Calculated properties

We ran PBEsol on the (001) surface plane of monoclinic AuCsSe2Te (C2/c, monoclinic) (d_slab = 3.6 Å) and found that its electron affinity χ is 3.16 eV.